DFT results

When C₂₂H₄₀N₂O₄ [P1̄] is calculated with r²SCAN+SOC, the spin-splitting energy ΔE (VB) is 0.00 meV, the linear spin-splitting coefficient for holes is 0.00 eV Å, the CB spin splitting is 0.00 meV and the conduction-band spin-splitting coefficient α is 0.00 eV Å.
We ran r²SCAN+SOC on C₁₀H₇Br₅O [P1̄] and found that its spin-splitting energy ΔE (VB) is 0.00 meV, its linear spin-splitting coefficient for holes is 0.00 eV Å, its CB spin splitting is 0.00 meV and its conduction-band spin-splitting coefficient α is 0.00 eV Å.
When Cs₅(AsO₄)F₂ [Amm2] is calculated with r²SCAN+SOC, the spin-splitting energy ΔE (VB) is 1 meV and the CB spin splitting is 0.00 meV.
We ran r²SCAN+SOC on SrZnOSe [P212121] and found that its spin-splitting energy ΔE (VB) is 9 meV, its linear spin-splitting coefficient for holes is 0.12 eV Å and its CB spin splitting is 0.00 meV.
We ran r²SCAN+SOC on Ag2GeS3 [Imm2] and found that its spin-splitting energy ΔE (VB) is 0.00 meV, its linear spin-splitting coefficient for holes is 0.13 eV Å, its CB spin splitting is 5 meV and its conduction-band spin-splitting coefficient α is 0.61 eV Å.
We ran r²SCAN+SOC on WMoSe4 [P-6m2] and found that its spin-splitting energy ΔE (VB) is 0.00 meV and its CB spin splitting is 76 meV.
When Ra2MgMoO6 [Fm-3m] is calculated with r²SCAN+SOC, the spin-splitting energy ΔE (VB) is 0.00 meV, the linear spin-splitting coefficient for holes is 0.00 eV Å, the CB spin splitting is 0.00 meV and the conduction-band spin-splitting coefficient α is 0.00 eV Å.
When Y₂TeO₆ [P321] is calculated with r²SCAN+SOC, the spin-splitting energy ΔE (VB) is 0.00 meV and the CB spin splitting is 0.00 meV.
When C₈H₇N₃ [P2₁/c] is calculated with r²SCAN+SOC, the spin-splitting energy ΔE (VB) is 0.00 meV, the linear spin-splitting coefficient for holes is 0.00 eV Å, the CB spin splitting is 0.00 meV and the conduction-band spin-splitting coefficient α is 0.00 eV Å.
We ran r²SCAN+SOC on ordered In₀.₁₂₅Ga₀.₈₇₅Sb [F4̄3m] and found that its spin-splitting energy ΔE (VB) is 0.00 meV and its CB spin splitting is 0.00 meV.
When Rb3NaTe2 [Ibam] is calculated with r²SCAN+SOC, the spin-splitting energy ΔE (VB) is 0.00 meV, the linear spin-splitting coefficient for holes is 0.00 eV Å, the CB spin splitting is 0.00 meV and the conduction-band spin-splitting coefficient α is 0.00 eV Å.
When ordered Cs₀.₅Rb₀.₅PbAs [P3m1] is calculated with r²SCAN+SOC, the spin-splitting energy ΔE (VB) is 140 meV, the CB spin splitting is 300 meV and the conduction-band spin-splitting coefficient α is 2.3 eV Å.
When ordered CaZr₀.₅Ti₀.₅SiO₅ [P1̄] is calculated with r²SCAN+SOC, the spin-splitting energy ΔE (VB) is 0.00 meV, the linear spin-splitting coefficient for holes is 0.00 eV Å, the CB spin splitting is 0.00 meV and the conduction-band spin-splitting coefficient α is 0.00 eV Å.
When RbTlPbBr₆ [P312] is calculated with r²SCAN+SOC, the spin-splitting energy ΔE (VB) is 32 meV and the CB spin splitting is 0.00 meV.
When RbScGeSe₃ [P2₁/m] is calculated with r²SCAN+SOC, the spin-splitting energy ΔE (VB) is 0.00 meV, the linear spin-splitting coefficient for holes is 0.00 eV Å, the CB spin splitting is 0.00 meV and the conduction-band spin-splitting coefficient α is 0.00 eV Å.
When GaI2 [R3c] is calculated with r²SCAN+SOC, the spin-splitting energy ΔE (VB) is 0.00 meV, the linear spin-splitting coefficient for holes is 0.10 eV Å and the CB spin splitting is 1 meV.
When SrPbSiS₄ [P2₁/m] is calculated with r²SCAN+SOC, the spin-splitting energy ΔE (VB) is 0.00 meV, the linear spin-splitting coefficient for holes is 0.00 eV Å, the CB spin splitting is 0.00 meV and the conduction-band spin-splitting coefficient α is 0.00 eV Å.
When RbScCl₄ [Pbcn] is calculated with r²SCAN+SOC, the spin-splitting energy ΔE (VB) is 0.00 meV, the linear spin-splitting coefficient for holes is 0.00 eV Å, the CB spin splitting is 0.00 meV and the conduction-band spin-splitting coefficient α is 0.00 eV Å.
We ran r²SCAN+SOC on BaH2Te2O8 [P21/c] and found that its spin-splitting energy ΔE (VB) is 0.00 meV, its linear spin-splitting coefficient for holes is 0.00 eV Å, its CB spin splitting is 0.00 meV and its conduction-band spin-splitting coefficient α is 0.00 eV Å.
When Na₂TlSbF₆ [R3] is calculated with r²SCAN+SOC, the spin-splitting energy ΔE (VB) is 4 meV, the CB spin splitting is 15 meV and the conduction-band spin-splitting coefficient α is 0.26 eV Å.
We ran r²SCAN+SOC on KUTaO₆ [Imma] and found that its spin-splitting energy ΔE (VB) is 0.00 meV, its linear spin-splitting coefficient for holes is 0.00 eV Å, its CB spin splitting is 0.00 meV and its conduction-band spin-splitting coefficient α is 0.00 eV Å.
We ran r²SCAN+SOC on Ag₂HfAs₂O₆ [C2/m] and found that its spin-splitting energy ΔE (VB) is 0.00 meV, its linear spin-splitting coefficient for holes is 0.00 eV Å, its CB spin splitting is 0.00 meV and its conduction-band spin-splitting coefficient α is 0.00 eV Å.
When C₈H₂₀Br₂N₂ [P2₁/c] is calculated with r²SCAN+SOC, the spin-splitting energy ΔE (VB) is 0.00 meV, the linear spin-splitting coefficient for holes is 0.00 eV Å, the CB spin splitting is 0.00 meV and the conduction-band spin-splitting coefficient α is 0.00 eV Å.
When Cs₂MgZn₂Se₄ [C2/m] is calculated with r²SCAN+SOC, the spin-splitting energy ΔE (VB) is 0.00 meV, the linear spin-splitting coefficient for holes is 0.00 eV Å, the CB spin splitting is 0.00 meV and the conduction-band spin-splitting coefficient α is 0.00 eV Å.